First-principles data

We ran HSE06 on As on N's site in beta-Si3N4 in P63/m (charge -3, spin 1/2, on the N site with 3 Si at a mean 1.74 Å, about C1 symmetry, nucleus: Si with 4 N at 1.75 to 1.79 Å, 2.63 Å from the atom with the most spin) (remark: this charge is never the stable one; the isotropic part lacks core polarization) and found that its ²⁹Si isotropic hf coupling (A_xx + A_yy + A_zz)/3 is -20.3 MHz and its b(²⁹Si) (A∥ = a + 2b) is -2.96 MHz.
When the As–vacancy pair (E center) (As_Si–V_Si) in diamond cubic Si (charge 0, spin 1/2, about Cs symmetry, nucleus: Si with 4 Si at 2.35 to 2.36 Å, 3.83 Å from the atom with the most spin, mean of 2 alike) is calculated with r2SCAN on HSE06 geometries (remark: the isotropic part lacks core polarization), the ²⁹Si isotropic hf coupling (A_xx + A_yy + A_zz)/3 is -31.1 MHz and the b(²⁹Si) (A∥ = a + 2b) is -4.81 MHz.
We ran r2SCAN on HSE06 geometries on the B-Mg pair (B_Si–Mg_Si) in quartz (SiO₂) in P3₂21 (charge 0, spin 1/2, about C1 symmetry, nucleus: Si with 4 O at 1.56 to 1.64 Å, 4.0 Å from the atom with the most spin) (remark: the isotropic part lacks core polarization) and found that its ²⁹Si isotropic hf coupling (A_xx + A_yy + A_zz)/3 is -0.04 MHz and its b(²⁹Si) (A∥ = a + 2b) is -0.25 MHz.
We ran r2SCAN on HSE06 geometries on a Co interstitial defect (Coᵢ) in 4H-SiC in P6₃mc (4H polytype, charge 0, spin 1/2, about Cs symmetry, nucleus: Si with 4 C at 1.81 to 1.89 Å, 3.79 Å from the atom with the most spin) (remark: this charge is never the stable one; the isotropic part lacks core polarization) and found that its ²⁹Si isotropic hf coupling (A_xx + A_yy + A_zz)/3 is -23.9 MHz and its b(²⁹Si) (A∥ = a + 2b) is -2.86 MHz.